r2SCAN meta-GGA run on CdZn5S6 (space group P3m1), at 1 GPa finished: volume = 20 Å³ per atom